Calculations on Ag on Zn's site in wurtzite ZnO [P63mc] (charge -1, atom: Zn with 4 O at 1.91 to 1.99 Å, 3.2 Å from the defect) with r2SCAN yield a ground-state Bader charge of Zn of 1.27 e and a Bader charge difference Δq of Zn (defective minus pristine crystal) of 0.00 e.